{"compound": "amorphous In-Zn oxide (In:Zn = 1:2)", "system": "Zn atom (bonded to 4 O at 1.98 to 2.04 Å) (the lower in coupling of 2 such), defect-free, quenched sample 7", "method": "r2SCAN", "remark": "such values missed their lab check; a learned potential made the glass", "⁶⁷Zn NQCC (C_Q) [MHz]": -14.1, "asymmetry parameter η of the electric field gradient tensor": 0.43}